First-principles data

compound & system & functional & remark & result \\
\hline
amorphous In-Ga-Zn oxide (In:Ga:Zn = 2:3:1) & In atom (bonded to 5 O; 3.65 Å from the defect) at interstitial H (charge +1; as a hydroxyl; nearest metals Ga at 2.5 Å, In at 2.7 Å, In at 2.9 Å, Zn at 3.1 Å and Ga at 3.1 Å) & HSE06 on r2SCAN geometries & such values missed their lab check, which had only other elements; a learned potential made the glass & ¹¹⁵In NQCC (C_Q) -247 MHz \\
a-InGaZnO (In:Ga:Zn = 3:1:1) & In atom (with a share of the trapped electrons; neighbours O at 2.14, 2.16, 2.24 and 2.30 Å; nearest metal In at 2.91 Å; 1.85 Å from the defect) at an O vacancy with one H 3.4 Å away (charge -1; as H on metal; the missing O was bonded to 2 In, 1 Ga and 1 Zn; the metals nearest to the vacant site are In at 1.9 Å, In at 1.9 Å, In at 2.5 Å, Zn at 2.5 Å and Ga at 3.3 Å) & r2SCAN meta-GGA & such values missed their lab check, which had only other elements; a learned potential made the glass; metals trap two of the electrons, and in HSE06 such forms are almost never as stable as charge +1; the sign means little, as η is near 1 & ¹¹⁵In NQCC (C_Q) 197 MHz; η (EFG) 0.90 \\